Calculated properties

monoclinic strontium aluminate (SrAl2O4) (P21/m, no. 11) by SevenNet-l3i5+D3(BJ) (machine-learned potential) => shear modulus (VRH average) 79.17 GPa, polycrystalline Young's modulus (Hill) 201.1 GPa, Poisson's ratio (Voigt–Reuss–Hill average) 0.270, aggregate compressional wave velocity VP 7.579 km s⁻¹, transverse elastic wave velocity in the polycrystal 4.256 km s⁻¹, θD from the mean sound velocity 631.0 K
hexagonal BaAl2Fe2O7 (barium aluminum iron oxide) (P63/m, no. 176), at 4.5 GPa by PBEsol => second-order elastic constant C44 65.46 GPa, largest local magnetic moment (spin contribution) 3.909 μ_B, Poisson's ratio (Voigt–Reuss–Hill average) 0.321, aggregate compressional wave velocity VP 7.282 km s⁻¹, transverse elastic wave velocity in the polycrystal 3.737 km s⁻¹, θD from the mean sound velocity 541.8 K
MgSnBi2 (P4/mmm) by r²SCAN => mean atomic volume 28 Å^3/atom
cubic Al-Pd compound AlPd3 (Pm-3m, no. 221) by PBEsol => mean atomic volume 14 Å^3/atom
cubic Ti-Ir compound Ti2Ir (Fd-3m, no. 227), +1.2% biaxial strain in the (111) plane by r²SCAN => electronic density of states near the Fermi level (within about 0.4 eV) 1.101 states/eV per atom, energy relative to the unstrained structure 2.664 meV atom⁻¹, average of the two in-plane principal stresses (tension taken as positive) 2.532 GPa
tetragonal Be2CdZn2Se5 (beryllium cadmium zinc selenide) (I-4m2, no. 119) by PET-OMat-S (machine-learned potential) => mean atomic volume 22 Å^3/atom
rhombohedral Ti-Co compound Ti4Co3 (R-3, no. 148) by optPBE-vdW => electronic density of states near the Fermi level (within about 0.4 eV) 1.178 states/eV per atom, spin polarisation near the Fermi level 7.36 %, largest local magnetic moment (spin contribution) 0.464 μ_B
B-tantalum pentoxide (C2/c, no. 15), +2% biaxial strain in the (100) plane by PBEsol (remark: doubtful) => me* 1.35 m_e